Compound; Space group; System; Theory; Remark; Result; expt.
amorphous Al2O3 with 7.2 OH per nm²; -; "Br atom (no bond to the surface; accepting 3 H bonds from O) of reacted HBr (split into Br (with no bond to the surface) and H (on O)), coverage 0.90 per nm²"; PBEsol ΔSCF on r²SCAN+rVV10 geometries; "not checked against measurements; one small patch, and a learned potential made the glass; the surface is metastable, as it has a lower form; other products may be lower"; ΔBE(Br 3d5/2) vs. Br bonded to H in HBr(g) -3.79 eV; -
alpha-GaN; -; W(i), N↑ − N↓ equivalent to 0 μB at q = +6 and 1 μB at q = +5, higher-lying local minimum at q = +5; r2SCAN meta-GGA; "the same atoms are lower as another defect; an unsure charge correction; one charge would lose its carrier to a band; such values missed their lab check"; "E_rel (q = +6, from the q = +5 geometry) 0.76 eV; HR factor, q = +6, starting at the q = +5 geometry 25; effective mode energy in charge state +6, one-dimensional +6/+5 configuration coordinate 26 meV; E_rel (q = +5, from the q = +6 geometry) 0.64 eV; HR factor, q = +5, starting at the q = +6 geometry 22; effective mode energy in charge state +5, one-dimensional +6/+5 configuration coordinate 24 meV"; -
(101)-oriented alpha-cristobalite SiO2 with 4.9 Q3 Si-OH surface sites per nm²; -; band of the O-H stretch of hydrogen-bonded OH bonded to Si (one mode per cell) at the reacting site after the step Mo(CO)6 → Mo(CO)5* + CO, 1.6 nm² supercell; DFT (PBEsol); "not checked against measurements; the product may have lower forms"; I_IR per cell (E ⊥ surface) 270 km/mol; -
amorphous In-Ga-Zn oxide (In:Ga:Zn = 4:2:3); -; "Ga atom (neighbours O at 1.79, 1.81, 1.87 and 1.88 Å; nearest metal Ga at 2.94 Å; 2.78 Å from the defect) at interstitial H (charge +1; as a hydroxyl; nearest metals Zn at 2.5 Å, Zn at 2.5 Å, In at 2.5 Å, Ga at 2.8 Å and Ga at 2.8 Å)"; r²SCAN ΔSCF; "not checked against measurements; a learned potential made the glass; without the cell's charged background, about 0.2 eV higher per unit of positive charge"; Ga 2p binding energy relative to the average for gallium in the defect-free film 0.09 eV; -
monoclinic HfO2; P21/c; Co on Hf's site, charge +1, spin 1, about C1 symmetry, nucleus: O with 3 Hf at 2.04 to 2.17 Å, 4.01 Å from the atom with the most spin; PBEsol on HSE06 geometries; "a lower, rearranged state exists; the ground state is unsure; another electronic state than HSE06's"; "isotropic hyperfine interaction with the oxygen-17 nucleus -2.20 MHz; anisotropic ¹⁷O hyperfine coupling constant b (A∥ = a + 2b) -4.17 MHz; ¹⁷O quadrupole coupling constant 0.96 MHz; ∫(ρ↑ − ρ↓) dV over the atom's Voronoi cell 0.052 electrons"; -
[Mn(OH)(H2O)5]²⁺ dissolved in water; -; OC-6 geometry, quintet; B3LYP-D4/C-PCM with 12 explicit outer waters; a structure keeps a stray imaginary mode; "mean manganese–oxygen distance for coordinated OH⁻ 1.830 Å; average manganese–water bond length 2.101 Å; avg. no. of H-bonds donated to outer H₂O 10.3; mean H-bond count with outer waters (solute as acceptor) 3.3"; -
diamond cubic Si; -; S(Si), most stable geometry for each charge state; r2SCAN meta-GGA; -; "(2+/+) defect level above the top of the valence band 0.20 eV; d(E_T − E_V)/dp, +2/+1 level -2 meV/GPa; pressure coefficient of E_C − ε(+2/+1) -16 meV/GPa"; Si (Fd-3m): defect level below the conduction band = 0.61 eV (for S, double donor, singly ionized (+/2+), isolated substitutional)
reaction Ta(N(CH3)2)5(g) + 49/2 SiH2Cl2(g) → TaSi2(s) + 4 SiHCl3(g) + 37/2 SiCl2(g) + 10 H2(g) + 10 CH4(g) + 5 NH3(g); -; -; ωB97M(2) with measured sublimation enthalpies and rev-vdW-DF2's formation energy of the solid; the same calculation in ωB97M-V missed its lab check; change in enthalpy on reaction, ΔH, at 298 K 18.34 eV; -
HF2⁻-induced Si–N bond scission at the Si(NH2)2-NH unit of the silicon nitride model ring Si(NH2)2NH(SiH2NH)2 in water; -; 3 additional explicit water molecules, 1 M etchant, associative mechanism; ωB97M-V/C-PCM//B3LYP-D4; this method missed its lab check; Gibbs energy ΔG of the post-reactive complex relative to the reactants at infinite separation (25 °C) -53.0 kJ/mol; -
bare bixbyite In2O3(111); -; ligand transfer O* + NbCl5 → O-NbCl4* + Cl*, which hands Cl to a top In atom (originally bonded to 5 O), 1.78 nm² cell; r²SCAN+rVV10; -; "zero-point energy correction to the activation barrier, relative to the adsorbed state 0.01 eV; change in zero-point energy from the separated reactants to the transition state 0.03 eV; zero-point energy correction to the pre-reaction adsorption energy 0.02 eV"; -
Cu2O(100) with 5.6 bridging OH/nm² (model of native copper oxide); -; reaction Hf(MeCp)2Me(OMe) → Hf(MeCp)2(OMe)* + Me* (Hf(MeCp)2Me(OMe) = methoxo(methyl)bis(methylcyclopentadienyl)hafnium), 10 Pa gas pressure, 1.43 nm² cell; transition-state theory on r²SCAN+rVV10; "this method missed its lab check on sticking probabilities; with estimated vibrations"; "log10 of the attempt frequency for reaction from the adsorbed state in s⁻¹ at 250 °C 11.3; log10[k(250 °C)/s⁻¹] for the adsorbed precursor state reacting 1.2"; -
NH2/NH-terminated amorphous Si3N4 (4.3 NH2/nm², 4.3 NH/nm²); -; reaction N-H* + MoO2(acac)2 → N-MoO(OH)(acac)2* (MoO2(acac)2 = bis(acetylacetonato)dioxomolybdenum), 2.33 nm² surface unit cell; HSE06-D3(BJ)//r²SCAN+rVV10; "not checked against measurements; its edge-sharing tetrahedra may be unusually reactive; one patch of a glass that a learned potential made; the slab has a lower form"; energy change from isolated reactants to adsorbed products, surface annealed -0.85 eV; -
CH3CH* dissociation to CH3C* + H* over ε-TaN(10-11) with N termination; -; -; rev-vdW-DF2; -; "d(C–H) at the transition state for the bond being cleaved 1.62 Å; magnitude of the imaginary frequency at the transition state in the rigid-slab approximation 767 cm^-1; transition-state net Bader charge of the adsorbate -1.14 e; ΔE_ZPE‡ for the forward reaction -0.12 eV"; -
TaP; I41md; free-standing [110] NW (diameter 0.41 nm), 4-atom Ta2P2 repeat unit; r2SCAN meta-GGA; magnetic here, unlike the bulk, perhaps spuriously; "average bond length change upon relaxation from the ideal cut -4.5 %; maximum internuclear distance across the wire 3.0 Å"; -
wurtzite-structure AlN with 41.7% of its cation sites occupied by Sc; -; -1% biaxially strained (0001) film, disorder represented by a single Al28Sc20N48 SQS, concerted polarization flip through the flat-layered hexagonal structure; r2SCAN meta-GGA; not checked against measurements; "ferroelectric switching energy barrier 254.7 meV per formula unit; reaction energy of polarization switching, E_final − E_initial, without dopant rearrangement -2.6 meV per formula unit"; -
amorphous In-Ga-Zn oxide (In:Ga:Zn = 1:1:4); -; "Zn atom (bonded to 4 O; 3.90 Å from the defect) at an O vacancy holding two H (charge 0; as two H on metals; the missing O was bonded to 2 Ga and 1 Zn; nearest metals Zn at 1.9 Å, Ga at 1.9 Å, Ga at 2.1 Å, Ga at 3.0 Å and Ga at 3.1 Å)"; r2SCAN meta-GGA; "such values missed their lab check; a learned potential made the glass; includes a lasting rearrangement of the glass; the sign means little, as η is near 1"; "⁶⁷Zn quadrupolar coupling constant C_Q -9.7 MHz; quadrupole asymmetry parameter η 0.90"; -
gas-phase dissociation Se(OH)(OMe)⁺ → Se(OMe)⁺ + OH; -; -; ωB97M-V//ωB97X-D3(BJ); not checked against measurements; ΔE of dissociation at 0 K 3.13 eV; -
clean Mo(110) surface; -; "surface Mo atom (bonded to 10 Mo, and to 2 F of the adsorbate; level with the adsorbate-free surface's top heavy atom; one of 2 alike) beside the adsorbed product of the step WF4* → WF3* + F* (earlier: WF6 dissociates at its bond to F, then the fragment gives F to the face), coverage 0.89 × 10¹⁴ cm⁻²"; r²SCAN ΔSCF on r²SCAN+rVV10 geometries; "its lab check passed, but had no case like this; the product may have lower forms"; "Mo 3d5/2 binding energy (referenced to the Fermi level, calibrated to one measured line) 227.99 eV; binding energy offset of the molybdenum 3d5/2 photoemission peak from the substrate's own peak 0.09 eV; Mo 3d5/2 XPS shift due to initial-state effects, measured from the substrate's own peak 0.26 eV; Mo 3d5/2 XPS shift due to final-state effects, measured from the substrate's own peak -0.17 eV"; -
aqueous conversion of [Ni(C2H8N2)(OH)(H2O)3]⁺ (octahedral, triplet, ligand bound by 2 amine N) to [Ni(C2H8N2)(OH)(H2O)2]⁺ (square pyramidal, triplet, ligand bound by 2 amine N); -; "balanced by liquid water; ligand, in any protonation state: ethylenediamine"; ωB97M-V/SMD//B3LYP-D4 with no outer waters; not checked against measurements; ΔG⦵ at 25 °C 4.7 kJ/mol; -
a-InGaZnO4 with interstitial H; -; S2 (168-atom structural model); HSE06 (relaxed in HSE06) + transition-state theory with r²SCAN prefactors; "a learned potential made the glass; the activation energy is too high, to judge by measurements"; "log10 diffusion coefficient (cm²/s) of the defect with charge +1 at T = 100 °C -16.7; log10 diffusion coefficient (cm²/s) of the defect with charge +1 at T = 200 °C -13.5; log10 diffusion coefficient (cm²/s) of the defect with charge +1 at T = 300 °C -11.5; log10 diffusion coefficient (cm²/s) of the defect with charge +1 at T = 400 °C -10.1"; -
clean Rh(111) surface; -; O atom (bonded to S) of intact adsorbed SO2, coverage 1.01 × 10¹⁴ cm⁻²; r²SCAN ΔSCF on r²SCAN+rVV10 geometries; -; O 1s binding energy (referenced to the Fermi level, calibrated to one measured line) 529.94 eV; -
Pbcn-phase HfO2 with Gd substituting 6.25% of the cations, compensated by O vacancies at 1.56% of O sites; -; cell and ions relaxed to zero stress, single Hf30Gd2O63 SQS cell; r2SCAN meta-GGA; not checked against measurements; "pseudocubic lattice parameter, shortest axis 4.953 Å; median of the three pseudocubic lattice parameters 5.232 Å; longest edge of the pseudocubic cell 5.708 Å"; -
PtSi; Pnma; interstitial B; r²SCAN + defect scattering theory; "not checked against measurements; the crystal distorts easily, so it may depend on the cell; a host atom left its site as it relaxed; another form has nearly the same energy"; direction-averaged residual resistivity per atomic percent in the dilute limit 37.1 μΩ cm per at.%; -
bond scission in MoO(NH3)Cl3* to give MoOCl3* and NH3* on a β-Mo2N(001) slab terminated by Mo and N atoms; -; -; optB88-vdW//rev-vdW-DF2; "this method puts whole depositions too far uphill; the program warned about an electronic state"; energy change of the surface reaction, each species adsorbed on its own -0.12 eV; -